Computed values

## hydroxylated α-cristobalite SiO2(101) (single silanols, 4.9 OH/nm²), band of the rock of CH3 bonded to C (mixed with the rock of CH2 bonded to C and O; the highest in wavenumber of 3 such; one mode per cell) at the reacting site after the step O-H* + SiMe3(OEt) → O-SiMe2(OEt)* + CH4, 1.6 nm² per periodic cell
r2SCAN+rVV10 results
remark: such values missed their lab check in r2SCAN+rVV10; the product may have lower forms
harmonic wavenumber: 1173 cm-1